Simulation summary

We ran PBEsol on a neutral missing C atom (V_C) in Zr₂CS MAX phase (space group P6₃/mmc, hexagonal) (32-atom simulation cell) (remark: doubtful) and found that its DOS near E_F (about ±0.4 eV) is 0.331 states/eV per atom.